Computed values

Within r2SCAN meta-GGA, C substituting for Si at the coincidence interface of C54 TiSi2(001) with Ta-terminated WC-type TaN(0001) (substituting on the most compressed Si site, one solute atom per 1.38 nm², matched at 7:19 surface cells, rotated by 4.2°, TaN strained by -1.2% and -1.8%, with a the shortest axis and c the longest) (remark: not checked against measurements; an idealized interface, with no sites tried inside the TaN; the host has moments that may be an artifact) is found to have a segregation energy from its most stable form, off the lattice sites beside an empty Si site, in bulk TiSi2 (negative if bound) of -0.42 eV.

C_Si at the (131) twin boundary in C54 TiSi2 (one solute atom per 0.73 nm², Miller indices for the setting with short a, intermediate b and long c) was studied in RPBE (remark: not checked against measurements; the solute relaxes over 1 Å off that site), where its segregation energy from its most stable form, off the lattice sites beside an empty Si site, in bulk TiSi2 (negative if bound) (most stable site) equals -1.41 eV.